Simulation summary

| formula | case | method | remark | base-10 logarithm of the per-site net rate in s⁻¹ at 150 °C, assuming no competing reactions | base-10 logarithm of the per-site net rate in s⁻¹ at 250 °C, assuming no competing reactions | base-10 logarithm of the per-site net rate in s⁻¹ at 350 °C, assuming no competing reactions | base-10 logarithm of the per-site net rate in s⁻¹ at 450 °C, assuming no competing reactions |
|---|---|---|---|---|---|---|---|
| bare ruthenium(0001) | reaction AcOH → OAc* + H* (by O-H scission; AcOH = acetic acid), 1.01 nm² supercell, gas pressure 10 Pa | transition-state theory on rev-vdW-DF2//r2SCAN+rVV10 | this method missed its lab check on sticking probabilities; assumes that the H is carried off; with estimated vibrations | 4.5 | 4.5 | 4.4 | 4.3 |